Computed values

Pt3Te2 (R32), +1.5% biaxial strain in the (11-20) plane by PET-OMat-S (machine-learned potential) → energy relative to the unstrained cell 4.325 meV/atom, mean in-plane stress, positive in tension 2.059 GPa
Cu6InSn (P-6m2), +0.75% biaxial strain in the (0001) plane by PET-OMat-S (machine-learned potential) → energy relative to the unstrained cell 0.856 meV/atom, mean in-plane stress, positive in tension 1.257 GPa
BaSrTi2O6 (BST 50/50) (P4/mmm, no. 123), -0.8% equibiaxial strain in (001) by DFT (r2SCAN) → energy relative to the unstrained cell 2.056 meV/atom, mean in-plane stress, positive in tension -3.081 GPa
MgSiO3 (magnesium metasilicate) (P21/c, no. 14), (100) plane strained biaxially by +3%, remaining dimensions unchanged by MACE-MPA-0 (machine-learned potential) → energy relative to the unstrained cell 6.476 meV/atom, mean in-plane stress, positive in tension 3.468 GPa
Pb3Be3S2Se4 (Cm), -0.75% uniaxial strain along [010] by PBEsol+D3(BJ) → energy relative to the unstrained cell 0.288 meV/atom, uniaxial stress, positive in tension -0.517 GPa
GaIn4As2Sb3 (I-4m2, no. 119), uniaxial [100] strain of +3%, laterally clamped by DFT-PBEsol → energy relative to the unstrained cell 6.782 meV/atom, uniaxial stress, positive in tension 2.310 GPa
C7H11NO5 (P-1, no. 2), uniaxial strain ∥ [010]: +1% by HSE06+D3(BJ) (remark: doubtful: the cell may not be fully relaxed) → energy relative to the unstrained cell -0.061 meV/atom
Zn3CdHgSeTe4 (Pm), +1.5% uniaxial strain along [010] by SevenNet-l3i5 (machine-learned potential) → energy relative to the unstrained cell 0.874 meV/atom, uniaxial stress, positive in tension 0.602 GPa
Ba2AgSbO6 (I4/m, no. 87), uniaxial strain ∥ [001]: +2.4% by DFT (r2SCAN) → energy relative to the unstrained cell 1.951 meV/atom, uniaxial stress, positive in tension 1.781 GPa
Ti4GeC2P (P-6m2), -1% uniaxial strain along [11-20] by PET-MAD-S 1.6 (machine-learned potential) → energy relative to the unstrained cell 0.905 meV/atom, uniaxial stress, positive in tension -2.218 GPa
Ga6PAs5 (C2), +2% uniaxial strain along [100] by GFN1-xTB (tight binding) → energy relative to the unstrained cell 2.064 meV/atom, uniaxial stress, positive in tension 1.404 GPa
V3Co (Pm-3n), +2% uniaxial strain along [110] by MEAM (force field) → energy relative to the unstrained cell 2.958 meV/atom, uniaxial stress, positive in tension 3.681 GPa
RbCdInI4Br2 (C2, no. 5), +1.5% equibiaxial strain in (001) by vdW-DF2 (remark: doubtful: it relaxed to a cell whose proportions differ from the given one's by over 8%) → energy relative to the unstrained cell 1.482 meV/atom, mean in-plane stress, positive in tension 0.375 GPa
Y7In2Se3 (C2/m, no. 12), +1.5% equibiaxial strain in (001) by PET-OMAD-S (machine-learned potential) → energy relative to the unstrained cell 2.915 meV/atom, mean in-plane stress, positive in tension 1.155 GPa
Ba5SrTi4O14 (Amm2), +0.5% uniaxial strain along [001] by rigid-ion Morse (force field) → energy relative to the unstrained cell 0.147 meV/atom, uniaxial stress, positive in tension 0.657 GPa
MnAu5 (Pmmn), +2.4% biaxial strain in the (100) plane by DFT-PBEsol (remark: doubtful) → energy relative to the unstrained cell 5.091 meV/atom